First-principles data

- monoclinic HfO2, Sc–Ta defect pair (Sc_Hf–Ta_Hf), charge +1, spin 1/2, about C1 symmetry, nucleus: O with 3 Hf at 2.04 to 2.15 Å, 2.76 Å from the atom with the most spin: r2SCAN on HSE06 geometries ¹⁷O quadrupole coupling constant -1.33 MHz, Voronoi atomic spin population ρ 0.071 electrons
- Hf1 O4 Zr1 (Pc), La–Ta defect pair (La_Zr–Ta_Hf), polar orthorhombic phase, Hf and Zr in alternate (001) planes, charge -1, spin 1/2, about C1 symmetry, nucleus: O with 1 Hf at 2.07 Å, 2 Zr at 2.19 to 2.20 Å and 1 Ta at 2.30 Å, 2.3 Å from the atom with the most spin: DD-PBE0 on HSE06 geometries (remark: the sign means little, as η is near 1) ¹⁷O quadrupole coupling constant 0.97 MHz
- monoclinic ZrO2 (P2_1/c), Co at the Zr position (Co_Zr), charge -2, spin 3/2, about C1 symmetry, nucleus: O with 2 Zr at 1.97 to 2.09 Å and 1 Co at 2.06 Å, 2.06 Å from the atom with the most spin: r2SCAN on HSE06 geometries ¹⁷O quadrupole coupling constant 0.57 MHz, Voronoi atomic spin population ρ 0.051 electrons
- α-Al2O3 (R-3c), C–Y defect pair (C_O–Y_Al), charge +3, spin 1/2, about C1 symmetry, nucleus: O with 4 Al at 1.84 to 1.96 Å, 2.52 Å from the atom with the most spin: HSE06 (remark: the sign means little, as η is near 1) ¹⁷O quadrupole coupling constant 2.13 MHz, electric field gradient asymmetry parameter 0.90
- Hf1 O4 Si1 (I4_1/amd), Y at the Hf position (Y_Hf), charge 0, spin 1/2, about C1 symmetry, nucleus: O with 1 Si at 1.60 Å, 1 Hf at 2.14 Å and 1 Y at 2.36 Å, 2.45 Å from the atom with the most spin: r2SCAN on HSE06 geometries (remark: the defect's images may have set the spin's place) ¹⁷O quadrupole coupling constant 3.52 MHz, Voronoi atomic spin population ρ 0.085 electrons